Computed values

HSE06 run on Mn3Sc2Te3O18 (R32) finished: theoretical bandgap = 3.94 eV
r2SCAN run on Ga2Al4O9 (P-3c1), V_O^0 defect finished: vacancy-induced change in total magnetic moment = 0.00 μB
r2SCAN+rVV10 run on RuAsSe (P21/c) finished: theoretical density = 8.06 g/cc, energy relative to competing phases = 58 meV/atom, E_coh = 4.64 eV per atom; vs lab value: density 8.11 g/cm³ (arsenopyrite type, 298 K, X-ray density)
r2SCAN+rVV10 run on Hf2CI2 (P21/m), (10-1) surface finished: surface energy = 0.13 J m-2
HSEsol run on EuBi11O11(SO3)6F (P1) (remark: the magnetic order is undecided) finished: largest atomic magnetic moment = 6.74 μB, magnetization = 0.12 T
r2SCAN run on HfSnO4 (Cmmm) finished: hydrogenic acceptor binding energy = 166.4 meV, a_B* of a hydrogen-like acceptor = 2.9 Å, hydrogenic donor ionization energy E_D = 23.6 meV, hydrogenic donor radius = 18.5 Å, static permittivity ε_s in the screened Coulomb potential of a point charge = 16.4
r2SCAN run on Mn2Co (I4/mmm) finished: root-mean-square band velocity at E_F = 2.17 10⁵ m/s, a-axis plasma frequency = 1.32 eV, b-axis plasma energy ħω_p = 1.32 eV, plasma frequency for light polarized along c = 0.77 eV
r2SCAN run on ordered CsPt2Ge1.5Si0.5 (P-4m2) finished: formation energy per atom = -0.43 eV per atom